reaction Ni(CH2CHCH2)(Cp)* → Ni(Cp)* + CH2CHCH2* on Ni-terminated δ-Ni2Si(100) (axes b < a < c) precovered with 3.8 Cl per nm², 1.05 nm² surface supercell by optB88-vdW//rev-vdW-DF2 (remark: the same calculation in rev-vdW-DF2 missed its lab check on clean surfaces' barriers; the barrier may be too high, as the path starts above the reactants' lowest state; the layer rearranges into a higher form than its reference, and a lower one may exist; the clean surface's value is doubtful) -> coverage-induced shift of the transition-state energy from its clean-surface value, both relative to the gas phase 1.08 eV
P-doped InAs (F-43m, 5.6×10²⁰ cm⁻³, 3.12% of As sites substituted), non-SOC calculation, ordered array of charge-neutral dopants, undoped r2SCAN+rVV10 cell parameters by LAK on r2SCAN geometries (remark: not checked against measurements) -> host-core-aligned shift of the valence band maximum (VBM) with doping -0.012 eV, spectral weight P_Km(k) of the valence band edge state 100 %, P character at the top of the valence band 1.9 %, ΔE_CBM (doped minus undoped, host cores aligned) -0.002 eV, Bloch spectral weight of the CB edge 100 %, P contribution to the conduction band minimum 1.5 %
corundum (Al2O3), C–vacancy complex (C_{Al}–Va_{O}), spin magnetic moments of 0 and 1 μB in charge states +3 and +2, respectively, metastable in charge state +3 by r2SCAN (remark: one charge is never the lowest (negative U)) -> ΔQ in the one-dimensional configuration coordinate diagram (+3/+2) 1.80 amu^½ Å, peak atomic displacement for the +3/+2 charge-state pair 0.28 angstrom
gaseous MoCl4(OiPr), name: tetrachloro(isopropoxo)molybdenum by G0W0@ωB97X-D3(BJ)//ωB97X-D3(BJ) (remark: not checked against measurements) -> IE of occupied level 25, numbered from the top with degenerate levels merged 23.6 eV, IE of occupied level 26, numbered from the top with degenerate levels merged 24.2 eV, IE of occupied level 27, numbered from the top with degenerate levels merged 24.9 eV, IE of occupied level 28, numbered from the top with degenerate levels merged 25.7 eV, IE of occupied level 29, numbered from the top with degenerate levels merged 32.0 eV
polar orthorhombic (Pca21) HfO2 with Sc on 9.38% of the cation sites and V on 9.38% of the cation sites, stress-free, one quasi-random Hf26Sc3V3O64 cell, uniform polarization reversal with oxygen crossing the cation planes, through Pbcm by r2SCAN (remark: not checked against measurements) -> transition-state energy for polarization switching, relative to the initial polar state 143.6 meV per formula unit, end-point energy difference of the switching path (final minus initial) at fixed dopant arrangement 0.0 meV per formula unit, half of the polarisation reversal 2P_s along the c-axis 78.6 μC/cm²
otherwise uncovered (110) surface of GaSb, reaction CH3* + H* → CH4(g) (recombinative desorption) at two top atoms that face each other across a trough (Ga-CH3 and Sb-H), surface cell area 1.58 nm² by transition-state theory on HSE06-D3(BJ)//r2SCAN+rVV10 (remark: r2SCAN+rVV10 missed its lab check on barriers) -> log10 k (k in s⁻¹) at 400 °C 4.2, log10 k (k in s⁻¹) at 550 °C 5.7, log10 k (k in s⁻¹) at 700 °C 6.7
hydrogen-covered (100) face of Si0.5Ge0.5 (2×1 phase, one H bound to each dimer atom), band of the bend of GeH bonded to Ge and two Si (2 modes per cell) at the reacting site before the step Si-H* + Hf(NEtMe)4 → Si-Hf(NEtMe)3* + HNEtMe, 1.2 nm² supercell by PBEsol (remark: one random arrangement of the alloy) -> intensity-weighted mean harmonic frequency 536 cm-1
silicon vacancy close to the interface between a SiO2 overlayer and 4H-SiC(1-100), 1.9 Å past interface 1 into 4H-SiC, position bonded to 4 carbon atoms by HSE06 (remark: one site in one model; the defect moves or rebonds away from this site; its rebonding leaves an atom further out short of a bond; a broken-symmetry spin state; this method missed its lab check) -> effective Hubbard correlation energy U of the defect at charge +1 0.74 eV, effective Hubbard correlation energy U of the defect at charge 0 0.82 eV
amorphous SiO2 with 4.1 OH/nm², band of the antisymmetric Si-C stretch of CH3 bonded to Si (mixed with the skeletal bend at Si bonded to two C and two O; rock of CH3 bonded to Si; one mode per cell) at the reacting site after the step O-H* + SiMe3(OMe) → O-SiMe2(OMe)* + CH4, 1.5 nm² supercell by r2SCAN+rVV10 (remark: one small patch, and a learned potential made the glass; the product may have lower forms) -> average length of the stretching bonds 1.844 angstrom, bond-parallel Cartesian force constant k_∥ between the two bonded atoms 16.4 eV/Å², contrib. of named motion to band 59 %
Al(hfac)Cl2 adsorbed on Al/Cu-terminated θ-CuAl2(101), hfac: hexafluoroacetylacetonate by optB88-vdW//rev-vdW-DF2 (remark: the same calculation in rev-vdW-DF2 missed its lab check; the surface itself rearranges) -> E_ad (negative = bound) -1.92 eV, ΔE_f relative to Al(s), HCl(g), H2O(g), CH4(g), HF(g) and H2(g) 3.31 eV
wurtzite AlN [No. 186], S–Zr complex (S_{N}–Zr_{Al}), most favourable atomic arrangement for each defect charge by r2SCAN (remark: not checked against measurements) -> relaxation volume in charge state -1 with the Fermi level at the valence band maximum 23.5 Å3, Ω_rel for q = -1 with E_F at the conduction-band minimum 16.8 Å3, strain derivative of the defect formation energy, dE_f/dε, for biaxial tension in the (001) plane, q = -1, E_F at the VBM -540 meV/%, lowest slope of formation energy vs. tensile strain among defect orientations, uniaxial stress along [100], charge -1, Fermi level at the valence band maximum -206 meV/%, formation energy change per unit tensile strain under [100] uniaxial stress, highest value over orientations, q = -1, E_F at the valence band maximum -186 meV/%
wurtzite ZnO [P63mc], Co on Zn's site, net spin 4 μB at charge +1 and 3 μB at charge 0 by DD-r2SCAN (remark: such values missed their lab check) -> classical (Franck-Condon) emission energy for radiative electron capture at charge +1 0.96 eV, vertical absorption energy for exciting an electron from the defect at charge 0 to the conduction band 2.84 eV, vertical optical emission energy, defect to valence band, charge 0 before capture 0.51 eV, E_opt (vertical), hole photoionization to the valence band from charge +1 2.39 eV
Fe/Ir(111) (single adatom, B step, triangular microfacet) by transition-state theory on r2SCAN+rVV10 (remark: this method missed its lab check on barriers) -> terrace diffusion hop rate per path at 25 °C 1.2e+08 s⁻¹, terrace diffusion hop rate per path at 100 °C 9.1e+08 s⁻¹, terrace diffusion hop rate per path at 250 °C 9.3e+09 s⁻¹, terrace diffusion hop rate per path at 400 °C 3.4e+10 s⁻¹
a-Zn2SiO4, reaction Si-O + CH3OH → Si-OCH3 + H-O of one molecule with one Si-O bond, for a representative 1.65 Å bond between the Si under attack (bound to 4 O) and the leaving-group O (bound to 1 Si and 2 Zn, at 90° and 161° to the bond) by r2SCAN+rVV10 (remark: a learned potential made the glass; other bonds change too; the attacked bond doesn't fully break; includes a lasting rearrangement of the glass) -> ZPE correction to the TS energy (relative to the gas-phase molecule and the empty glass) 0.02 eV, ΔE_ZPE for the reaction (starting from the free gas and the empty glass) 0.12 eV
zinc-blende GaAs [F-43m], Na on Ga's site, charge -1, spin 1/2, about C3v symmetry, nucleus: As with 4 Ga at 2.45 to 2.46 Å, 3.59 Å from the atom with the most spin, mean of 3 alike by r2SCAN on HSE06 geometries -> C_Q(⁷⁵As) 6.43 MHz, Voronoi spin population of the atom 0.046 electrons
Ti substituting for Sc at the coincidence interface of Al3Sc(111) with N-terminated wurtzite AlN(000-1), one solute atom per 1.16 nm², matched at 4:13 surface cells, rotated by 13.9°, AlN strained by 3.2% and 3.2% by PBEsol (remark: the same calculation in r2SCAN missed its lab check; an idealized interface, with no sites tried inside the AlN; the conductor would break within itself first; the fracture surfaces are metastable) -> Rice-Wang embrittlement energy per solute atom, signed negative for embrittlers and positive for cohesion enhancers, solute ending up on the Al3Sc fracture surface -0.18 eV